First-principles data

RuO2 (P42/mnm), interstitial Ar, most stable site, Ar next to 7 O and 1 Ru, host Ru displaced off the lattice sites / r2SCAN (remark: run without spin, though r2SCAN would give the crystal moments) / energy quantum of the softest of the three localised argon vibrations with the host held fixed 30 meV / second-lowest of the three local vibrational mode energies of Ar (host atoms fixed) 40 meV / energy of the highest of the three local vibrational modes of Ar in a frozen host lattice 41 meV
Ni2Si (dinickel silicide) (Pnma, no. 62), point defect Ar_i, most stable site, Ar takes a site of Si and pushes that atom out, Ar next to 9 Ni and 1 Si, host Si/Ni displaced off the lattice sites / r2SCAN / energy quantum of the softest of the three localised argon vibrations with the host held fixed 22 meV / second-lowest of the three local vibrational mode energies of Ar (host atoms fixed) 24 meV / energy of the highest of the three local vibrational modes of Ar in a frozen host lattice 33 meV